Computed values

[r2SCAN-D4//ωB97X-D3(BJ)] the gas-phase dissociative ionization e⁻ + MoH(CO)2 → MoH(CO)⁺ + CO + 2 e⁻ (remark: not checked against measurements): Eth (thermochemical, 0 K) = 9.29 eV
[PBE0-D3(BJ)/SMD//B3LYP-D4] aqueous cleavage of the Si-O bond of SiF3-OSi(OH)3 (a cluster model of SiO2) by water (helped by NH4⁺), 3 extra explicit H2O, [etchant] = 1 M, associative pathway (remark: this method missed its lab check): Gibbs free energy barrier at 25 °C (largest rise from the reactants or any preceding minimum) = 41.7 kJ mol⁻¹, common logarithm of the transition-state theory (TST) rate per bond per second in 1 molar etchant at 25 °C = 5.5
[scalar-relativistic r2SCAN] an isolated pair of neutral Ge and Sb atoms, lowest electronic state found, relative to the separate atoms (remark: not checked against measurements): interaction energy at a separation of 0.7 Å = 785.0 eV, interaction energy at a separation of 0.8 Å = 479.7 eV, interaction energy at a separation of 0.9 Å = 292.0 eV, interaction energy at a separation of 1 Å = 179.3 eV, interaction energy at a separation of 1.1 Å = 112.3 eV, interaction energy at a separation of 1.2 Å = 71.58 eV
[r2SCAN+rVV10//rev-vdW-DF2] surface reaction MoOCl₂_ads → MoCl₂_ads + O_ads on single-crystal Mo(321) (remark: this method puts whole depositions too far uphill): reaction energy for separately adsorbed reactants and products = -0.51 eV
[PBEsol (partly with r2SCAN force constants) + T-matrix and Boltzmann transport] 3C-SiC (F-43m), Gd on Si's site, charge -1, no free-carrier scattering, 1e20 defects/cm³ (remark: the same calculation in r2SCAN missed its lab check on dopants that give free carriers; the defect's scattering is probably a little low; from a small supercell, whose images affect the defect strongly): average phonon-defect relaxation rate 1/τ at 2 THz, force-constant change only = 0.49 ns⁻¹, average phonon-defect relaxation rate 1/τ at 3 THz, force-constant change only = 3.2 ns⁻¹, average phonon-defect relaxation rate 1/τ at 4 THz, force-constant change only = 17 ns⁻¹, average phonon-defect relaxation rate 1/τ at 6 THz, force-constant change only = 270 ns⁻¹, average phonon-defect relaxation rate 1/τ at 8 THz, force-constant change only = 130 ns⁻¹, average phonon-defect relaxation rate 1/τ at 12 THz, force-constant change only = 35 ns⁻¹
[transition-state theory on PBE0-D3(BJ)] gas-phase reaction GaEt → GaH + C2H4 (remark: not checked against measurements; the saddle lies below the separated products): lg(k∞/s⁻¹) at T = 200 °C = 2.0, lg(k∞/s⁻¹) at T = 300 °C = 4.2, lg(k∞/s⁻¹) at T = 400 °C = 5.5
[PBE0-D3(BJ)/SMD//B3LYP-D4] SiH₃-SiH₃/HF₂⁻ etch reaction (silicon cluster model, Si-Si bond breaking, aqueous), 3 extra explicit H2O, [etchant] = 1 M, associative pathway (remark: this method missed its lab check): Gibbs free energy barrier at 25 °C (largest rise from the reactants or any preceding minimum) = 100.3 kJ mol⁻¹, common logarithm of the transition-state theory (TST) rate per bond per second in 1 molar etchant at 25 °C = -4.8
[PBEsol] GaP (F-43m), in tension along [110], other stresses relaxed: true stress σ at a tensile strain of 1% = 1.33 GPa, true stress σ at a tensile strain of 2.5% = 3.23 GPa, true stress σ at a tensile strain of 5% = 6.09 GPa, true stress σ at a tensile strain of 7.5% = 8.56 GPa, true stress σ at a tensile strain of 10% = 10.7 GPa, true stress σ at a tensile strain of 12.5% = 12.4 GPa
[PBEsol on rescaled r2SCAN geometries] Au (gold) (Fm3̄m), unsupported 1.19-nm-thick nanosheet with (111) faces, made, [12̄1] transport, 5 ML slab, 300 K (remark: not checked against measurements): conductance per unit width in the ballistic limit (Fermi energy shifted by -0.2 eV) = 12.9 G₀/nm, conductance per unit width in the ballistic limit (Fermi energy shifted by -0.1 eV) = 13.0 G₀/nm, conductance per unit width in the ballistic limit (Fermi energy shifted by +0.1 eV) = 13.4 G₀/nm, conductance per unit width in the ballistic limit (Fermi energy shifted by +0.2 eV) = 13.6 G₀/nm
[vdW-DF2] 2,2,6,6-tetramethyl-3,5-heptanedione (enol) adsorbed on bare W(110), molecularly adsorbed at 0.67 per nm² (remark: the same calculation in r2SCAN+rVV10 missed its lab check): adsorbate binding energy Eb (more negative = stronger binding) = -1.22 eV
[r2SCAN+rVV10] an NbOI2-type monolayer of NbOI2, at -2% strain along the metal-oxygen chain axis with the other axis held, relaxed from a polar start (remark: not checked against measurements; it has no polar well): valence band maximum at the Γ point with respect to the top-surface vacuum level = -5.451 eV, CBM energy at the Γ point referenced to the top-surface vacuum level = -4.525 eV
[RPBE//rev-vdW-DF2] SiCl₃CH₃(ads) → CH₃(ads) + SiCl₃(ads) on C54-phase TiSi₂(111) with Si termination (remark: not checked against measurements): reaction energy for separately adsorbed reactants and products = 0.31 eV
[transition-state theory on HSE06//r2SCAN+rVV10 with r2SCAN+rVV10's prefactor] a single Zn adatom on bare monoclinic ZrO2(-111) (remark: the same calculation in r2SCAN+rVV10 missed its lab check on barriers; the prefactor is assumed, and may be tenfold off; only a scale, as the barrier is under 3 kT): surface-diffusion hop rate per path, second-lowest-barrier direction, 25 °C = 1.9e+12 s⁻¹, surface-diffusion hop rate per path, second-lowest-barrier direction, 100 °C = 3e+12 s⁻¹, surface-diffusion hop rate per path, second-lowest-barrier direction, 250 °C = 5.1e+12 s⁻¹, surface-diffusion hop rate per path, second-lowest-barrier direction, 400 °C = 6.8e+12 s⁻¹
[r²SCAN] platinum at the coincidence-lattice interface of copper (111) with the (0001) face of β-phase Si₃N₄, substituting on the most compressed Cu site, one solute atom per 0.50 nm², matched at 9:1 surface cells, rotated by 0°, Si₃N₄ strained by -0.3% and -0.3% (remark: not checked against measurements; an idealized interface, with no sites tried inside the Si3N4): impurity segregation energy with respect to the substitutional position in bulk Cu (negative = attractive) = -0.10 eV
[rev-vdW-DF2] surface reaction of acac ligands with adsorbed CH₃CH₂OH to adsorbed Hacac and CH₃CH₂O on Co(0001), Hacac: acetylacetone (enol), acac: acetylacetonate (remark: not checked against measurements): reaction energy for separately adsorbed reactants and products = -0.16 eV
[r²SCAN] wurtzite AlN doped with Si (6.25% of cation sites), charge-compensated by cation vacancies (2.08% of cation sites), (0001)-oriented film at +1% biaxial strain, single Al₄₄Si₃N₄₈ special quasirandom structure (remark: the same calculation in r2SCAN+rVV10 missed its lab check): ordinary component of the high-frequency dielectric tensor, E ⊥ c = 4.22, ε∞,∥ = 4.38
[HSE06-D3//r2SCAN+rVV10] MoO2Cl2 adsorbed on Si(100)-(2×1), with one Cl on each dimer atom, coverage 0.85 per nm², intact (remark: not checked against measurements; at best metastable, as a reacted form is lower in r2SCAN+rVV10): adsorbate binding energy Eb (more negative = stronger binding) = -0.41 eV
[HSE06 on r2SCAN+rVV10 geometries] parallel-stacked bilayer MoS₂ in AbA BcB registry, ε_biaxial = -1%, registry given bottom first, anions in caps (remark: not checked against measurements): splitting between the two highest valence bands at K = 51 meV, V_top − V_bottom (mean electrostatic potential at each layer's atoms) = -45.8 mV
[HSE06 on r2SCAN+rVV10 geometries] 180° polarization domain wall on (101̄0) in wurtzite-structure AlP, zigzag inversion domain boundary of IDB* type, (0001) biaxial strain of +3% (remark: not checked against measurements): domain wall formation energy per unit area = 159.9 mJ/m², Peierls energy barrier for one-step translation of the whole domain wall = 386.7 mJ/m²
[r²SCAN] interstitial H at the coincidence interface of Si-terminated CoSi2(111) with N-terminated WC-type TaN(0001), one solute atom per 0.86 nm², matched at 7:12 surface cells, rotated by 10.9°, TaN strained by -2.2% and -2.2% (remark: not checked against measurements; an idealized interface, with no sites tried inside the TaN; a lower structure may exist; the clean interface may be only metastable): segregation energy of the most favorable segregation site, with respect to an interstitial site in bulk CoSi₂ (negative for binding) = -0.91 eV
[a collision-limit estimate on ωB97M-V//PBE0-D3(BJ)] the gas-phase reaction Ru(CO)3(tBu-dad) → Ru(CO)2(tBu-dad) + CO, tBu-dad: 1,4-di-tert-butyl-1,4-diazabutadiene (remark: not checked against measurements; the functionals disagree widely; a ground state's spin is unsure): log10 of the upper-bound first-order rate constant (s⁻¹) in the high-pressure limit at 200 °C = 5.5, log10 of the upper-bound first-order rate constant (s⁻¹) in the high-pressure limit at 300 °C = 7.7, log10 of the upper-bound first-order rate constant (s⁻¹) in the high-pressure limit at 400 °C = 9.3
[rev-vdW-DF2] reaction Ni(cyclo[C(CHCH3)CHCHCHCH])* → Ni* + cyclo[C(CHCH3)CHCHCHCH]* on Ni/Si-terminated NiSi(111) (remark: the saddle has no imaginary mode on a rigid slab; the surface itself rearranges; the saddle is mainly another motion than the bond's breaking): breaking Ni-C bond distance at the TS = 2.14 Å, net charge on the adsorbate at the saddle point (Bader partitioning) = -1.37 e, zero-point energy correction to the forward activation energy = -0.02 eV
[LDA on r2SCAN+rVV10 geometries] isolated slab with 5 metal-atom layers built from bulk antipolar Pbca Hf₀.₅Zr₀.₅O₂ in the (100) orientation, clean slab, Hf and Zr on alternating planes, indexed to a 10.0 × 5.2 × 5.1 Å bulk cell (remark: not checked against measurements): γ_surf (mean of both faces) = 2.18 J m⁻², excess energy over the monoclinic bulk crystal (space group P21/c) = 749.7 meV per cation, E(parent bulk) − E(monoclinic P21/c bulk) = 26.8 meV per cation, absolute electrostatic potential energy difference between the vacuum regions on either side of the slab = 0.30 eV
[HSE06 at r2SCAN's lattice] beta-gallium oxide, complex of zirconium incorporated on the gallium sublattice and a native oxygen interstitial (Zr_{Ga}–Oᵢ), defect charge +1, Ga site with CN = 6 and O site with CN = 3, C1 point symmetry (remark: the structure may be metastable in r2SCAN): oxygen–oxygen bond distance in the defect centre (cell of 80 sites, Brillouin zone sampled at one point) = 1.468 Å